Computed values

## clean InP(110), In atom (in C2H6In; bonded to 2 C, and to 2 P of the surface) of the adsorbed product of the step InMe3 → InMe2* + Me*, coverage 0.68 per nm²
HSE06 ΔSCF on r2SCAN+rVV10 geometries results
remark: not checked against measurements; the product may have lower forms
In 3d5/2 core-level shift vs. In bonded to 3 C in gas-phase TMIn: -1.16 eV

## hydroxyl-terminated bixbyite In₂O₃(111) with 3.4 bridging OH groups per square nanometer, surface In atom (bonded to 5 O; 1.5 Å below the adsorbate-free surface's top heavy atom) beside the adsorbed product of the step O-H* + AlCl3 → O-AlCl2* + HCl, coverage 0.56 per nm²
r2SCAN ΔSCF on r2SCAN+rVV10 geometries results
remark: its lab check passed, but had no case like this; the product may have lower forms
XPS chemical shift of In 3d5/2 from the substrate component: 0.52 eV
initial-state term of ΔEB(In 3d5/2) relative to the substrate line: 0.47 eV
core-hole screening contribution to the In 3d5/2 BE shift relative to the substrate signal: 0.05 eV